Computed values

r²SCAN gives Ba5Nb2O9(O2) (C2/c) an electron mass (at 10° from the normal to the ab plane) of 1.3 m_e, an electron mass (along b) of 2.7 m_e and an electron mass (at 10° from a) of 4.5 m_e.
r²SCAN gives Y6Ge3Se2S (C2/m) a states at the Fermi level of 0.14 per eV per atom.